Calculated properties

## TiTa5Al2C4 (P3m1), Nb substituting for Ti, 1 in 4
HSE06 results
D(E) averaged from about 0.4 eV below to about 0.4 eV above EF: 0.208 states/eV per atom